GeSe2 [Fdd2] / Meep, on r2SCAN with the gap of HSE06 / flat-lens zone efficiency at λ = 633 nm: 73.1 %
CaMo5O8 [P21/c], gap: HSE06, wavelength: 633, pitch: 285, height: 316 / an index that was given by hand (remark: with an index that was given by hand) / flat-lens zone efficiency at λ = 633 nm: 30.6 % / real part of the film's complex refractive index at 633 nm: 3.00 / film extinction coefficient at 633 nm: 0.20
LiInSi2O6 pyroxene / Meep, on r2SCAN with the gap of HSE06 / flat-lens zone efficiency at λ = 633 nm: 11.9 %
MgZrN2 [I41/amd], gap: HSE06, wavelength: 633, pitch: 285, height: 316 / an index that was given by hand (remark: with an index that was given by hand) / flat-lens zone efficiency at λ = 633 nm: 72 % / real part of the film's complex refractive index at 633 nm: 2.75 / film extinction coefficient at 633 nm: 0.00